Calculated properties

- CaSrTi₂O₆ [No. 123], at 6 GPa: DFT-PBEsol mean electron mass 0.51 electron masses
- kochkarite (PbBi₄Te₇) [No. 164], +1.5% biaxial strain in the (0001) plane: optB86b-vdW calculated smallest direct gap 0.256 eV [observed: unstrained PbBi4Te7 (P-3m1): band gap = 0.2 eV]
- YBi₂O₄Cl [No. 123], +0.75% uniaxial strain along [001]: DFT-PBEsol hole mass (harmonic mean over directions) 0.866 m_e, energy relative to the unstrained cell 0.252 meV/atom, uniaxial stress, positive in tension 0.638 GPa
- YGa3 [Pm-3m]: PET-OMat-S (machine-learned potential) volume 19.8 Å³ per atom